DFT results

Within r2SCAN+SOC, a neutral arsenic interstitial in In6N5As (P31m) (36-atom simulation cell, with respect to the elemental phases) is found to have a formation energy of 3.67 eV. Within LDA (VWN), germanium at the tin position in Pd5SnP (P4/mmm) (1 out of 4) is found to have a density of states within about 0.4 eV of the Fermi energy of 0.413 states/eV per atom. Within HSE, the (010) surface of InGa4As4Sb (Cm) (4.1 Å film) is found to have a mean distance to the closest neighbouring atom of 2.447 Å, a film thickness (nucleus to nucleus) of 2.869 Å and a min. internuclear distance of 2.398 Å. A neutral O vacancy in cubic perovskite SrFeO3 (Pm-3m) (35-atom cell) was studied in GGA-PBEsol, where its density of states within about 0.4 eV of the Fermi energy equals 0.291 states/eV per atom, its spin polarisation of the electronic states near the Fermi level equals -39.18 %, its total spin magnetic moment of the cell equals 23.72 μ_B and its highest spin moment of any atom equals 2.798 μ_B. Within r²SCAN, Hf substituting for Sc in ScZr4In (C2/m) (1 in 6) is found to have an energy of substitution of 0.42 eV. Bismuth at the arsenic position (site 6 of 6) in Ga8PAs6Sb (Pm) (1 out of 12) was studied in HSE, where its calculated widest gap in the density of states around EF equals 0.815 eV and its calculated energy separation between the highest filled and lowest empty states equals 0.815 eV. Within BEEF-vdW, LiGa23Ge3 (C2) is found to have a density of states within about 0.4 eV of the Fermi energy of 0.395 states/eV per atom. A neutral Se interstitial in Hf3Zr2S9Se (P3m1) (45-atom cell) was studied in r2SCAN+D3(BJ), where its maximum atomic displacement in the host lattice equals 1.089 Å. A slab cut parallel to the (11-20) plane of SrAlSiH (around 8 angstroms thick, outermost hydrogen swapped out for bromine) was studied in HISS, where its electron affinity χ equals 3.55 eV. ScFe6Ge4 (0001) (R-3m) (d_slab = 19.6 Å) was studied in vdW-DF2 (remark: not the ground state), where its calculated bandgap energy equals 0.00 eV. CuTa2O6 (P-1) was studied in MACE-MPA-0 (machine-learned potential) (remark: not the ground state), where its formation energy from the elements equals -2.44 eV per atom. B1 NpS was studied in GGA-PBEsol, where its bulk modulus B0 equals 107 GPa.